DFT results

Q: What does transition-state theory on ωB97M-V//r²SCAN+rVV10 with a CCSD(T) cluster correction give for the reaction Si3H8(g) + H* → SiH3* + Si2H6(g) (exchange with a surface group; the molecule's Si atom gives one of its own H atoms to the leaving group, and takes the surface's) at a surface Si atom on H-covered Si(111) (1.15 nm² cell) (remark: not checked against measurements; a higher saddle may lie on the way)?
A: The log10 of the rate constant of crossing the barrier in s⁻¹ (from the adsorbed state, 800 °C) is 3.7 and the log10 of the rate constant of crossing the barrier in s⁻¹ (from the adsorbed state, 1000 °C) is 5.1.

Task: estimate the transition-state theory on RPBE//r²SCAN+rVV10 result for the reaction Cl* + H* → HCl(g) (recombinative desorption) at neighbouring atoms of two dimers in one row (Ge-Cl and Ge-H) on otherwise clean Si(001)-2×1, with its top two layers of Ge (2.36 nm² supercell) (remark: r2SCAN+rVV10 missed its lab check on barriers; a state with two lone dangling bonds may have a lower, spin-polarized form; the products lie above the transition state).
Answer: log10 of the rate constant of crossing the barrier in s⁻¹ (400 °C) 5.1, log10 of the rate constant of crossing the barrier in s⁻¹ (600 °C) 6.9, log10 of the rate constant of crossing the barrier in s⁻¹ (800 °C) 8.0 and log10 of the rate constant of crossing the barrier in s⁻¹ (1000 °C) 8.8

Q: What does transition-state theory on r²SCAN+rVV10 give for the reaction O-Hf(MeCp)2(OMe)* → O-HfH(MeCp)2* + H2C=O (β-hydride elimination; following O-H* + Hf(MeCp)2Me(OMe) → O-Hf(MeCp)2(OMe)* + CH4; the grafted Hf is bonded to one O of the surface) on hydroxylated α-cristobalite SiO₂(101) with 4.9 single silanols per nm² (1.63 nm² supercell) (remark: not checked against measurements; a lower path may exist)?
A: The log10 of the rate constant of crossing the barrier in s⁻¹ (100 °C) is -22.5, the log10 of the rate constant of crossing the barrier in s⁻¹ (200 °C) is -15.0, the log10 of the rate constant of crossing the barrier in s⁻¹ (300 °C) is -10.1 and the log10 of the rate constant of crossing the barrier in s⁻¹ (400 °C) is -6.7.

Task: estimate the transition-state theory on HSE06-D3(BJ)//r²SCAN+rVV10 result for the reaction Cl* + H* → HCl(g) (recombinative desorption) at an adatom and the nearest rest atom (Ge-Cl and Ge-H) on Ge(111)-2×2 adatom surface, otherwise clean (1.66 nm² supercell) (remark: r2SCAN+rVV10 missed its lab check on barriers; the products lie above the transition state).
Answer: log10 of the rate constant of crossing the barrier in s⁻¹ (300 °C) 1.9, log10 of the rate constant of crossing the barrier in s⁻¹ (400 °C) 3.6 and log10 of the rate constant of crossing the barrier in s⁻¹ (500 °C) 4.9